Calculated properties

Task: estimate the PBEsol result for AlCu2InO4 [P-3m1] (-2.4% biaxial strain in the (0001) plane) (remark: doubtful).
Answer: shortest distance from Cu to its first shell of neighbours 1.849 Å

Task: estimate the PBEsol result for Sn2Cu3Ag3 [No. 25] (+1.5% biaxial strain in the (001) plane) (remark: doubtful).
Answer: shortest distance from Cu to its first shell of neighbours 2.697 Å

Task: estimate the PBE result for In3Ag5Cu2 [No. 6].
Answer: shortest distance from Cu to its first shell of neighbours 2.671 Å and longest distance from Cu to its first shell of neighbours 3.135 Å

Q: What does PBE give for Sn2Cu2AgPd3 [No. 6]?
A: The shortest distance from Cu to its first shell of neighbours is 2.735 Å and the longest distance from Cu to its first shell of neighbours is 3.213 Å.

Task: estimate the LDA result for Zn3CuO4 [No. 12].
Answer: shortest distance from Cu to its first shell of neighbours 1.982 Å and longest distance from Cu to its first shell of neighbours 1.982 Å

Q: What does PBE give for CuNi [No. 12]?
A: The shortest distance from Cu to its first shell of neighbours is 2.489 Å and the longest distance from Cu to its first shell of neighbours is 2.551 Å.